{"formula": "W(110) (clean surface)", "case": "reaction [C5H8N]* + Hf(NMe2)4 → NMe2* + [C5H8N]Hf(NMe2)3* (Hf(NMe2)4 = tetrakis(dimethylamido)hafnium) at a full inhibitor layer of pentanenitrile (bound by BuCN → C5H8N* + ½ H2; 2.7 per nm²), 1.48 nm² surface unit cell", "xc": "optB88-vdW//r2SCAN+rVV10", "remark": "not checked against measurements; the top may be a constrained point on the way into the layer", "transition-state energy (relative to the separated reactants) [eV]": 0.64, "activation barrier (from the adsorbed state) [eV]": 1.72}
{"formula": "bare Ru(0001)", "case": "reaction Ru(tmm)(CO)3 → Ru(tmm)(CO)2* + CO* (Ru(tmm)(CO)3 = tricarbonyl(trimethylenemethane)ruthenium) at a full inhibitor layer of 1,3-diisopropylimidazol-2-ylidene (bound by IiPr → C9H15N2* + ½ H2; 1.9 per nm²), 1.57 nm² cell", "xc": "r2SCAN+rVV10", "remark": "not checked against measurements; a higher saddle may lie on the way; a spectator ligand has slipped on or left its metal; from a constrained structure, not a true saddle; the inhibitors move aside, over an unknown barrier", "transition-state energy (relative to the separated reactants) [eV]": 1.08, "activation barrier (from the adsorbed state) [eV]": 1.56, "shift of the transition-state energy by the inhibitor (inhibited less uninhibited surface, each at its best site) [eV]": 5.01}
{"formula": "Cu(111) (clean surface)", "case": "reaction [C2H3O2]* + HfCp(OMe)3 → OMe* + [C2H3O2]Hf(C5H5)(OMe)2* (HfCp(OMe)3 = (cyclopentadienyl)trimethoxohafnium) at a full inhibitor layer of acetic acid (bound by AcOH → C2H3O2* + ½ H2; 6.7 per nm²), less one molecule per cell,, 1.48 nm² surface unit cell", "xc": "r2SCAN+rVV10", "remark": "not checked against measurements", "transition-state energy (relative to the separated reactants) [eV]": 0.24, "activation barrier (from the adsorbed state) [eV]": 1.06, "reaction energy (from the separated reactants to the adsorbed products) [eV]": -0.79}
{"formula": "amorphous SiO2 surface bearing 4.1 OH groups per nm²", "case": "reaction [C6H5O]* + Ru(tmm)(CO)3 → [C6H5O]Ru(tmm)(CO)2* + CO (Ru(tmm)(CO)3 = tricarbonyl(trimethylenemethane)ruthenium) at a full inhibitor layer of phenol (bound by phenol + OH* → C6H5O* + H2O; 4.1 per nm²), less one molecule per cell,, 1.45 nm² surface unit cell", "xc": "HSE06-D3(BJ)//r2SCAN+rVV10", "remark": "not checked against measurements; from a constrained structure, not a true saddle; one patch of a glass that a learned potential made; the slab has a lower form", "transition-state energy (relative to the separated reactants) [eV]": 1.95, "activation barrier (from the adsorbed state) [eV]": 2.62}
{"formula": "amorphous Al2O3 surface bearing 7.2 OH groups per nm²", "case": "reaction O-H* + MoO2Cl2 → O-MoO2Cl* + HCl at a full inhibitor layer of octylphosphonic acid (bound by OctPO3H2 → OctPO3H2*; 4.5 per nm²), less one molecule per cell,, 1.11 nm² surface unit cell", "xc": "HSE06-D3(BJ)//r2SCAN+rVV10", "remark": "not checked against measurements; from a constrained structure, not a true saddle; one patch of a glass that a learned potential made; the reference layer relaxed to a lower form; the slab has a lower form; the top may be a constrained point on the way into the layer", "transition-state energy (relative to the separated reactants) [eV]": 0.22}
{"formula": "amorphous Si3N4 with 4.3 NH2 and 4.3 NH per nm²", "case": "reaction [C8H18O3P]* + Mo(CO)6 → [C8H18O3P]Mo(CO)5* + CO at a full inhibitor layer of octylphosphonic acid (bound by OctPO3H2 + NH2* → PC8H18O3* + NH3; 4.3 per nm²), 1.16 nm² cell", "xc": "rev-vdW-DF2//r2SCAN+rVV10", "remark": "not checked against measurements; from a constrained structure, not a true saddle; its edge-sharing tetrahedra may be unusually reactive; one patch of a glass that a learned potential made; the slab has a lower form", "transition-state energy (relative to the separated reactants) [eV]": 4.32, "activation barrier (from the adsorbed state) [eV]": 4.71}
{"formula": "bare Mo(110)", "case": "reaction MoO2Cl2 → MoO2Cl2* (between the inhibitors) at a full inhibitor layer of hexanethiol (bound by HexSH → C6H13S* + ½ H2; 5.9 per nm²), less one molecule per cell,, 1.54 nm² cell", "xc": "r2SCAN+rVV10", "remark": "not checked against measurements; the inhibitors move aside, over an unknown barrier; the reference layer relaxed to a lower form; the top may be a constrained point on the way into the layer", "transition-state energy (relative to the separated reactants) [eV]": -0.20}
{"formula": "bare cubic TaN(100), distorted", "case": "reaction Mo(C6H6)2 → Mo(C6H6)* + C6H6*, 1.54 nm² surface unit cell", "xc": "optB88-vdW//r2SCAN+rVV10", "remark": "r2SCAN+rVV10 missed its lab check on barriers; a structure isn't fully relaxed; from a constrained structure, not a true saddle; its electronic state is in doubt; the ideal slab's distortion is peculiar to this cell", "transition-state energy (relative to the separated reactants) [eV]": -1.11}
{"formula": "amorphous HfO2 surface bearing 6.7 OH groups per nm²", "case": "reaction Hf(NMe2)4 → HfC8H24N4(H)* (in which the surface's O-H bond parts, with what it took from the surface in brackets; Hf(NMe2)4 = tetrakis(dimethylamido)hafnium) at a full inhibitor layer of isopropanol (bound by iPrOH + OH* → C3H7O* + H2O; 5.0 per nm²), less one molecule per cell,, 1.19 nm² surface unit cell", "xc": "HSE06-D3(BJ)//r2SCAN+rVV10", "remark": "not checked against measurements; one patch of a glass that a learned potential made", "transition-state energy (relative to the separated reactants) [eV]": 0.35, "activation barrier (from the adsorbed state) [eV]": 1.10, "reaction energy (from the separated reactants to the adsorbed products) [eV]": 0.23}
{"formula": "H-capped germanium (100)-(2×1) surface, one H on each atom of the dimers", "case": "reaction Ge-H* + RuO4 → Ge-(RuO4·H)*, 1.28 nm² surface unit cell", "xc": "HSE06-D3(BJ)//r2SCAN+rVV10", "remark": "r2SCAN+rVV10 missed its lab check on barriers; a lower path may exist; the path was followed in a higher electronic state", "transition-state energy (relative to the separated reactants) [eV]": -0.45}
{"formula": "disordered RuO2 adlayer on Ru(0001) with surface OH coverage of 3.8 per nm² (model of native RuOx on Ru)", "case": "reaction [C4H11O3P]* + Ru(tmm)(CO)3 → [C4H11O3P]Ru(tmm)(CO)2* + CO (Ru(tmm)(CO)3 = tricarbonyl(trimethylenemethane)ruthenium) at a full inhibitor layer of butylphosphonic acid (bound by BuPO3H2 + OH* → PC4H10O3* + H2O; 3.8 per nm²), 1.57 nm² surface unit cell", "xc": "rev-vdW-DF2//r2SCAN+rVV10", "remark": "not checked against measurements; its electronic state is in doubt; one patch of a glass that a learned potential made", "transition-state energy (relative to the separated reactants) [eV]": 1.44, "activation barrier (from the adsorbed state) [eV]": 2.02, "reaction energy (from the separated reactants to the adsorbed products) [eV]": 0.82, "reaction energy (from the separated reactants to the separated products) [eV]": 1.16}
{"formula": "bare TiN(100) surface", "case": "reaction [C6H5N]H* + MoO2(acac)2 → [C6H5N]MoO(OH)(acac)2* (MoO2(acac)2 = bis(acetylacetonato)dioxomolybdenum) at a full inhibitor layer of aniline (bound by aniline → C6H6N* + ½ H2; 4.5 per nm²), 1.78 nm² surface unit cell", "xc": "r2SCAN+rVV10", "remark": "not checked against measurements; from a constrained structure, not a true saddle; its electronic state is in doubt", "transition-state energy (relative to the separated reactants) [eV]": 4.08, "activation barrier (from the adsorbed state) [eV]": 4.76}
{"formula": "OH-terminated wz-CoO(0001), 5.7 bridge-bonded OH per nm², a model for cobalt's native oxide", "case": "reaction MoCl5 → MoCl4* + Cl* at a full inhibitor layer of butylphosphonic acid (bound by BuPO3H2 → PC4H10O3* + H*; 2.8 per nm²), 1.40 nm² surface unit cell", "xc": "rev-vdW-DF2//r2SCAN+rVV10", "remark": "not checked against measurements; from a constrained structure, not a true saddle; this method nearly closes the oxide's gap", "transition-state energy (relative to the separated reactants) [eV]": -0.57, "activation barrier (from the adsorbed state) [eV]": 1.07, "shift of the transition-state energy by the inhibitor (inhibited less uninhibited surface, each at its best site) [eV]": 3.15}
{"formula": "Ir(111) (clean surface)", "case": "reaction HfCl4 → HfCl3* + Cl* at a full inhibitor layer of butanethiol (bound by BuSH → C4H9S* + ½ H2; 5.7 per nm²), less one molecule per cell,, 1.59 nm² surface unit cell", "xc": "r2SCAN+rVV10", "remark": "not checked against measurements", "transition-state energy (relative to the separated reactants) [eV]": 0.24, "activation barrier (from the adsorbed state) [eV]": 1.30, "shift of the transition-state energy by the inhibitor (inhibited less uninhibited surface, each at its best site) [eV]": 2.02, "reaction energy (from the separated reactants to the adsorbed products) [eV]": -0.71}
{"formula": "clean (111) face of CoSi2 exposing a Si-Co-Si triple layer", "case": "reaction [C6H5N]H* + MoO2Cl2 → [C6H5N]MoOCl2(OH)* at a full inhibitor layer of aniline (bound by aniline → C6H6N* + H*; 3.6 per nm²), 1.10 nm² surface unit cell", "xc": "r2SCAN+rVV10", "remark": "not checked against measurements; an unconfirmed saddle", "transition-state energy (relative to the separated reactants) [eV]": 0.46, "activation barrier (from the adsorbed state) [eV]": 1.07}
{"formula": "hydroxylated hexagonal La2O3(0001), with 10.0 OH per nm²", "case": "reaction O-H* + MoO2Cl2 → O-MoOCl2(OH)*, 1.20 nm² cell", "xc": "rev-vdW-DF2//r2SCAN+rVV10", "remark": "r2SCAN+rVV10 missed its lab check on barriers; a higher saddle may lie on the way; other bonds change too; the saddle may be that of another motion; the slab has a lower form; the surface has many forms, and lower ones may exist", "transition-state energy (relative to the separated reactants) [eV]": -1.88}
{"formula": "amorphous Ta2O5 at an OH density of 4.7 per nm² on which Ru(dmpd)2 has reacted with a surface O-H* to give O-Ru(dmpd)* and Hdmpd", "case": "reaction Ru(dmpd)* + H2 → RuH(dmpd)* + H* (with that H on an atom that held the fragment), 1.27 nm² surface unit cell", "xc": "optB88-vdW//r2SCAN+rVV10", "remark": "not checked against measurements; a lower path may exist; an unconfirmed saddle; one patch of a glass that a learned potential made; the precursor's own reaction is doubtful; the slab has a lower form", "transition-state energy (relative to the separated reactants) [eV]": 0.80}
{"formula": "native oxide of molybdenum, modeled as amorphous MoO3 with 4.1 OH per nm²", "case": "reaction O-H* + Hf(NMe2)4 → O-Hf(NMe2)3* + HNMe2 (Hf(NMe2)4 = tetrakis(dimethylamido)hafnium) at a full inhibitor layer of 3-hexyne (bound by hexyne + H* → C6H11*; 2.7 per nm²), less one molecule per cell,, 1.46 nm² surface unit cell", "xc": "rev-vdW-DF2//r2SCAN+rVV10", "remark": "not checked against measurements; a surface atom is drawn up, over an unknown barrier; from a constrained structure, not a true saddle; one patch of a glass that a learned potential made", "transition-state energy (relative to the separated reactants) [eV]": -1.09}
{"formula": "Co(0001) (clean surface)", "case": "reaction CoCp2 → Co(C5H5)* + C5H5* (CoCp2 = bis(cyclopentadienyl)cobalt) at a full inhibitor layer of aniline (bound by aniline → C6H6N* + ½ H2; 2.0 per nm²), less one molecule per cell,, 1.47 nm² surface unit cell", "xc": "optB88-vdW//r2SCAN+rVV10", "remark": "not checked against measurements; from a constrained structure, not a true saddle; the top may be a constrained point on the way into the layer", "transition-state energy (relative to the separated reactants) [eV]": -0.44, "shift of the transition-state energy by the inhibitor (inhibited less uninhibited surface, each at its best site) [eV]": 0.40}
{"formula": "Cl-capped silicon (100)-(2×1) surface, one Cl on each atom of the dimers", "case": "reaction Cl* + HfCp(NMe2)3 → NMe2* + Hf(C5H5)Cl(NMe2)2 (HfCp(NMe2)3 = (cyclopentadienyl)tris(dimethylamido)hafnium), 1.18 nm² surface unit cell", "xc": "rev-vdW-DF2//r2SCAN+rVV10", "remark": "r2SCAN+rVV10 missed its lab check on barriers; a lower path may exist", "transition-state energy (relative to the separated reactants) [eV]": 0.68}